According to HSE06 on r2SCAN+rVV10 geometries, a freestanding ZrO₂ membrane with (010) faces and 6 cation layers, derived from the monoclinic P21/c polymorph (with 2 H2O taken up on each face per 27 Å² cell) (remark: this method missed its lab check; sensitive to the arrangement of H; the k-mesh can miss a band edge) has an average bulk-referenced IP of the two surfaces of 6.80 eV.